When a two-dimensional (2D) nanosheet of Se4 Sn1 Zr1 (P2/m) (2-layer slab) is calculated with DFT (LDA), the cleaving energy is 0.23 J/m^2.
When neutral V_{Mo} in Mo1 N2 Ti1 (P63/mmc) (periodic cell with 32 atoms) is calculated with DFT-PBEsol, the electronic DOS in a window of about ±0.4 eV centered on the Fermi energy is 0.586 states/eV per atom.
When a neutral Zr-on-Al antisite (site 2 of 3) in D023 ZrAl3 (I4/mmm) (32-atom cell) is calculated with DFT-PBEsol, the average outward breathing displacement of the defect's nearest neighbours is 0.029 Å and the max. displacement of host atoms is 0.055 Å.
When Ag_{Si} in Ge1 O4 Si1 (Cmmm) (-1.5% (001) epitaxial strain ({001} in tetragonal indexing), dopant fraction 1/8) is calculated with DFT (LDA), the M_tot per cell is 1 μB and the largest on-site spin moment is 0.318 μB.
We ran DFT-PBE on ThCr2Si2-type BaPd2As2 (I4/mmm) and found that its electronic DOS in a window of about ±0.2 eV centered on the Fermi energy is 0.461 states/eV per atom.
We ran DFT-PBEsol on Cs2Li2Br3Cl (P4mm) and found that its ΔEf is -1.83 eV/atom.
When a sheet of BiVC2 (P3m1) (2 layers) is calculated with rev-vdW-DF2, the electronic DOS in a window of about ±0.2 eV centered on the Fermi energy is 0.511 states/eV per atom.
When Al6AsP2Sb3 (Cm) is calculated with DFT-PBEsol, the shortest nearest-neighbor distance is 2.378 Å.
We ran EAM (force field) on Al3 Co1 Ni2 (P-3m1) and found that its atomic volume is 11.5 Å³ per atom.
When B_{C} (site 1 of 2) in silicon carbide (P63mc) (25% B-doped, under +4.5% (0001) epitaxial strain) is calculated with DFT-r2SCAN, the calculated largest gap near EF is 0.345 eV and the calculated gap between the highest occupied and lowest unoccupied levels is 0.000 eV. Measurements on undoped SiC (4H, P63mc) find a band gap of 3.1 eV (298 K).
We ran MACE-MPA-0 (machine-learned potential) on a neutral Hf vacancy (site 2 of 2) in Hf3SnS8 (P-3m1) (36-atom cell, from the pure elements) (remark: doubtful: it includes the strain energy of another functional's geometry) and found that its formation energy is 9.09 eV.
We ran PBE+D3(BJ) on a two-dimensional (2D) nanosheet of Hf1 Se2 Te2 Zr1 (Pm) (2-layer slab) and found that its cleaving energy is 0.49 J/m^2.
When Ga1 Hg1 O4 Sc1 (R3m) is calculated with DFT-HSE06, the calculated bandgap energy is 2.32 eV.
We ran DFT-PBEsol on the (11-20) Al1 As1 P1 Tl1 surface (P3m1) (6.2 Å thick film) and found that its valence band maximum below the vacuum level is 5.40 eV.
When the (100) Nb1 P2 Ta1 surface (Imm2) (10.0 Å thick film) is calculated with DFT-PBE, the work function is 4.62 eV.
When Ag2 Cu1 Sn1 (P21/m) is calculated with PET-MAD-S 1.6 (machine-learned potential) (remark: without LO-TO splitting), the highest-frequency Γ mode without LO–TO splitting is 167 1/cm.